Simulation summary

Formula, Space group, measured, Theory, Result
Rb2CN2, Immm, -, r²SCAN+rVV10, bulk modulus B 25 GPa
Mo4P3Te2, "R-3m, no. 166", -, r²SCAN+D4, heat of formation -0.45 eV/atom
dolomite CaMg(CO3)2, R-3, "thermal conductivity 4.7 W/(m K) (dolomite, single crystal, in the basal plane, 298 K), thermal conductivity 4.3 W/(m K) (dolomite, single crystal, along c, 298 K)", r2SCAN, "r2SCAN phonon thermal conductivity in the a direction at 300 K from Boltzmann transport theory 7.64 W/mK; lattice contribution to the thermal conductivity along b at 300 K (Boltzmann transport, r2SCAN meta-GGA) 7.64 W/mK; c-axis phonon thermal conductivity κ_ph at T = 300 K (Boltzmann transport equation, r²SCAN meta-GGA) 6.27 W/mK; thermal-conductivity-weighted median phonon mean free path at 300 K from r2SCAN BTE calculations 18.3 nm; isotope-pure κ_ph at T = 300 K, averaged over directions (BTE, r2SCAN) 7.23 W/mK; four-phonon scattering fraction for heat-carrying modes at 300 K from the Boltzmann transport equation with r2SCAN 14.0 %"
HgSiSb2, I-42d, -, r2SCAN, density 6.47 g cm⁻³; formation energy ΔE_cp relative to the most competing phases 107 meV per atom; atomisation energy per atom 2.44 eV/atom; total DOS at the Fermi energy 0.00 per eV per atom